PBE+D3(BJ) gives InGaCuO4 (R3m, #160) a net magnetization of 0.15 Bohr magnetons per atom.
GGA-PBE gives CrMnO4 (Cmmm, #65) (-0.75% uniaxial strain along [100]) a net magnetization of 0.16 Bohr magnetons per atom. In experiments on unstrained Mn0.5Cr0.5O2 (alloy, orthorhombically distorted rutile, CaCl2 type, Pnnm), the saturation moment per atom is 0.107 μB.
GGA-PBEsol predicts that CaOsS3 (Pm-3m) has a net magnetization of 0.33 Bohr magnetons per atom.
GGA-PBEsol predicts that CuNi (P-6m2, #187) (on the lattice of PdNi) (remark: doubtful) has a net magnetization of 0.07 Bohr magnetons per atom.